crystal	space group	system	functional	remark	result	lab value
NbLi3Te2S2	Cmm2	-	LDA	-	calculated electronic band gap 1.71 eV	-
MoNbN2	Imm2	S_N defect (next to 4 Mo and 2 Nb), with 6.25% sulfur	PBEsol	-	cell parameter a 2.916 Å; b-axis length 11.51 Å; cell length c 4.994 Å; doped-site bond distance d_avg, averaged over the 6 nearest neighbours 2.354 Å; relative change in mean atomic volume 2.881 %	-
Sc2YGaN4	Pmmm	neutral Sc vacancy, 32-atom cell, from the pure elements	AM05	doubtful: it includes the strain energy of another functional's geometry	formation enthalpy 8.94 eV	-
Cu3Co	Pm-3m	-	RPBE	-	E_f 0.18 eV/atom	-
MoTaSe4	-	atomically thin sheet	r2SCAN	doubtful	DOS near E_F (about ±0.4 eV) 0.459 states/eV per atom	-
Co4NbTa	F-43m	neutral V_Nb defect, 24-atom supercell	PBEsol	doubtful	total spin moment per cell 4.769 μB; largest on-site spin moment 0.395 μB	-
Cd3ZnSSeTe2	Pmm2	-	PBE	-	calculated electronic band gap 0.45 eV	-
Zr2Se3S	Cm	sheet, 2 layers	HSE06	doubtful	electron affinity χ 5.13 eV	-
CdI2-type FeBr2	P-3m1	atomically thin sheet, 1 ML	LDA	-	magnetic moment per atom 1.33 Bohr magnetons per atom	-
CuPt-ordered Ga2AsSb	-	-	PBEsol	-	E_f -0.19 eV/atom	-
(010) NiPtGeSi surface	P21/m	3.6 Å thick film	r2SCAN	-	calculated electronic band gap 0.00 eV	-
Sn3Si5	Amm2	In substituting for Sn (site 2 of 3), 1 in 12	PBE	doubtful: it includes the strain energy of another functional's geometry	substitution energy E_sub 0.13 eV	-
Si4C3Ge	Pm	B_C defect (site 3 of 3), with 16.7% boron	PBE	-	DOS near E_F (about ±0.4 eV) 0.077 states/eV per atom	-
Ge7C	P-43m	-	PBEsol	-	mean atomic volume 20.0 A^3/atom	-
GaIn2P3	P3m1	-	PBEsol	-	mean atomic volume 23.6 A^3/atom	-
(100) PdRb2Te2 surface	Immm	5.9 Å thick film	rev-vdW-DF2	-	work function 3.19 eV	-
(100) WTaGe2Si2 surface	C2/m	4.1 Å thick film	PBE	-	work function 4.40 eV	-
GaAl	Pm	-	PBEsol	-	DOS near E_F (about ±0.4 eV) 0.377 states/eV per atom	-
NiAs-type CrTe	P63/mmc	I substituting for Te, 16.7% I	PBEsol	-	DOS near E_F (about ±0.4 eV) 0.672 states/eV per atom; spin polarisation near the Fermi level 35.64 %; total spin moment per cell 22.11 μB; largest on-site spin moment 3.423 μB	-
MoW3S7Se	P3m1	-	PBE+D3(BJ)	-	cell parameter a 3.168 Å; cell length c 24.39 Å	-
(001) PdPtSe2S2 surface	P21/c	8.4 Å thick film	PBE	-	calculated electronic band gap 0.00 eV	-
(001) rock-salt PbTe surface	Fm-3m	12.9 Å thick film	PBEsol	-	electron affinity χ 3.61 eV	PbTe (cubic, Fm-3m): electron affinity = 4.6 eV (298 K)
PtSn2Se6	R-3	-	PBE+D3(BJ)	doubtful: the gap is so narrow that the bands may be inverted	orientationally averaged effective hole mass (harmonic average) 0.230 mₑ	-
Al2GaAs3	P3m1	neutral V_As defect (next to 3 Al and 1 Ga), 24-atom supercell	rSCAN	doubtful: the moment doesn't fit the electron count, so bands are partly filled on this k-mesh	total spin moment per cell 0.889 μB; largest on-site spin moment 0.062 μB	-